DFT results

1. trigonal BaIrSbO6(11-20) surface in P312, no. 149, 5.3 Å film: r²SCAN surface energy 0.93 J/m²
2. hexagonal close-packed aluminum(10-11) surface, 6.5 Å film: r²SCAN surface energy 0.93 J/m² [experiment: Al (fcc, Fm-3m): mean surface energy 1.085 J/m² (polycrystal)]
3. trigonal Mg6Pt2Ag(10-10) surface in P-3m1, no. 164, 11.9 Å film: HSE12 (remark: doubtful: it includes the strain energy of another functional's geometry) surface energy 1.12 J/m²
4. AgCo2NiF8 in Cmmm, (100) surface, 9.9 Å film: r²SCAN+rVV10 (remark: not the ground state) surface energy 0.94 J/m²
5. tetragonal ZrTiN2(001) surface in I4_1/amd, no. 141, 4.4 Å film: GGA-PBEsol surface energy 1.59 J/m²
6. orthorhombic CuGeNO(110) surface in Pmc2_1, no. 26, 8.4 Å film: GGA-PBEsol surface energy 1.28 J/m²
7. tetragonal PtAu4Ag4(110) surface in I4/mmm, no. 139, 12.1 Å film: EAM (force field) surface energy 1.08 J/m²
8. tetragonal RuPt(110) surface in P4/nmm, no. 129, 7.6 Å film: BEEF-vdW (remark: doubtful: it includes the strain energy of another functional's geometry) surface energy 2.45 J/m²
9. GdPt2Si2 in P4/nmm, (100) surface, 4.2 Å film: BEEF-vdW (remark: doubtful: it includes the strain energy of another functional's geometry) surface energy 1.35 J/m²
10. monoclinic Cu2TeSe3(010) surface in Cc, no. 9, 5.7 Å film: TM (remark: doubtful: it includes the strain energy of another functional's geometry) surface energy 0.29 J/m²
11. LaIr2Al2 in P4/nmm, (100) surface, 10.7 Å film: r²SCAN+D3(BJ) surface energy 1.95 J/m²
12. In4GaP4As in I-4m2, (100) surface, 4.1 Å film: HSE (remark: doubtful: it includes the strain energy of another functional's geometry) surface energy 0.53 J/m²
13. tetragonal MgMnCu2S4(100) surface in I-42m, no. 121, 10.6 Å film: r²SCAN+rVV10 (remark: doubtful: it includes the strain energy of another functional's geometry) surface energy 0.87 J/m²
14. trigonal RhNi2Te6(11-20) surface in P-31m, no. 162, 13.4 Å film: r²SCAN+rVV10 (remark: doubtful: it includes the strain energy of another functional's geometry) surface energy 0.78 J/m²
15. tetragonal Hg2SSe(110) surface in I-42d, no. 122, 6.4 Å film: LDA (remark: doubtful: it includes the strain energy of another functional's geometry) surface energy 0.35 J/m²
16. orthorhombic Ag7Cu(100) surface in Cmmm, no. 65, 11.7 Å film: r²SCAN surface energy 1.10 J/m²
17. cubic RhZnSb(110) surface in F-43m, no. 216, 8.6 Å film: PET-OMat-S (machine-learned potential) surface energy 0.81 J/m²
18. Ta2MoGa in P4/mmm, (110) surface, 9.4 Å film: LDA (VWN) (remark: doubtful: it includes the strain energy of another functional's geometry) surface energy 2.28 J/m²
19. tetragonal Ti4Ru5Si(101) surface in P4/mmm, no. 123, 11.9 Å film: HSE (remark: doubtful: it includes the strain energy of another functional's geometry) surface energy 3.20 J/m²
20. hexagonal LaScCu4(10-10) surface in P6/mmm, no. 191, 3.7 Å film: rev-vdW-DF2 (remark: doubtful: it includes the strain energy of another functional's geometry) surface energy 1.50 J/m²
21. monoclinic Cs2PbBr4(100) surface in C2/m, no. 12, 6.2 Å film: PET-OMAD-S (machine-learned potential) surface energy 0.14 J/m²
22. tetragonal Na2SrCoO4(100) surface in I-4, no. 82, 11.4 Å film: r²SCAN+rVV10 (remark: doubtful: it includes the strain energy of another functional's geometry) surface energy 0.92 J/m²
23. tetragonal HfNi2Si2(100) surface in P4/nmm, no. 129, 3.7 Å film: r²SCAN surface energy 2.03 J/m²
24. tetragonal Ni3InAl2(110) surface in P4/mmm, no. 123, 4.1 Å film: HSE (remark: doubtful: it includes the strain energy of another functional's geometry) surface energy 1.55 J/m²